## NbMoSe2Te2 in Cm, sheet, 1 layer
r²SCAN+rVV10 results
remark: doubtful
work function: 5.08 eV

## Cu4 Pd1 Y5 in P4/mmm, #123, (110) surface plane, film 9.7 angstroms in thickness
HSE06 hybrid DFT results
work function: 3.20 eV

## Ge1 In2 S1 Te2 in I4mm, #107, (110) surface plane, film 11.8 angstroms in thickness
DFT-LDA results
work function: 4.41 eV

## Hf1 Mg1 Pd1 Zr1 in P4mm, #99, (110) surface plane, film 11.5 angstroms in thickness
MGGAC results
work function: 4.01 eV

## Ag7 Au3 in C2/m, #12, (110) surface plane, film 7.8 angstroms in thickness
HSE06 hybrid DFT results
work function: 4.14 eV

## AuO in C2/c, (001) surface, 7.7 Å film
r2SCAN meta-GGA results
work function: 5.91 eV

## Ag1 Cu4 in P4/mmm, #123, (101) surface plane, film 10.6 angstroms in thickness
r²SCAN+SOC results
work function: 4.39 eV

## V4C2PS in P-6m2, (11-20) surface, 7.6 Å film
rMS-RPBEl results
work function: 4.85 eV

## Ag1 Co2 Ru1 in P3m1, #156, (11-20) surface plane, film 7.9 angstroms in thickness
DFT (PBEsol) results
work function: 4.44 eV

## Ga1 Ni1 Pt1 Sc1 in P6_3mc, #186, (10-10) surface plane, film 7.2 angstroms in thickness
r²SCAN+rVV10 results
work function: 4.04 eV

## Al2 Cu1 Ru3 in P-3m1, #164, (10-10) surface plane, film 3.6 angstroms in thickness
BEEF-vdW results
work function: 4.66 eV

## Au1 Mn2 N1 in R-3m, #166, (11-20) surface plane, film 7.2 angstroms in thickness
HISS results
remark: doubtful: this k-mesh is coarse for a metal
work function: 4.00 eV

## Mg1 Sr1 Zn1, (001)-oriented slab, ca. 8 Å thick, in the ordered crystal's own setting, outermost Sr sites occupied by Ba
HSE06 hybrid DFT results
work function: 2.01 eV

## Ag1 In1 La1 Sr1 in F-43m, #216, (110) surface plane, film 8.2 angstroms in thickness
HSEsol+SOC results
work function: 3.18 eV

## O1 Ti12 Zr6 in R-3m, #166, (11-20) surface plane, film 9.0 angstroms in thickness
DFT (PBEsol) results
work function: 3.30 eV

## Al5 Fe3 in P4/mmm, #123, (110) surface plane, film 10.4 angstroms in thickness
DFT (PBEsol) results
work function: 4.61 eV